DFT results

* gaseous GaCl2(C2H4), name: dichloro(ethylene)gallium: ωB97M-V//ωB97X-D3(BJ) (remark: not checked against measurements) adiabatic ionization energy 7.08 eV
* gaseous PMe3, name: trimethylphosphine: PBE0-D3(BJ)//ωB97X-D3(BJ) (remark: not checked against measurements) adiabatic ionization energy 7.58 eV
* gaseous ReMe3, name: trimethylrhenium: r2SCAN-D4//ωB97X-D3(BJ) (remark: not checked against measurements) adiabatic ionization energy 6.34 eV, vertical electron affinity 0.18 eV, adiabatic electron affinity 0.31 eV, anion vertical detachment energy 0.97 eV
* gaseous [GaI3]2, name: gallium triiodide dimer: PBE0-D3(BJ)//ωB97X-D3(BJ) (remark: not checked against measurements) adiabatic ionization energy (the cation is rearranged) 8.31 eV, adiabatic electron affinity (the anion is rearranged) 2.70 eV